When BaTaAg (space group P21/m, no. 11) is calculated with r2SCAN, the V/N is 29.9 Å³ per atom.
We ran r2SCAN+rVV10 on Zn2SnO4(CO2) (space group R-3m) and found that its V/N is 13.4 Å³ per atom.
We ran r2SCAN+U+rVV10 on NiFeHfO5 (space group Pca21, no. 29) and found that its V/N is 10.8 Å³ per atom.
We ran r2SCAN on Ca2ScNbO6 (space group P21/c) and found that its V/N is 12.2 Å³ per atom.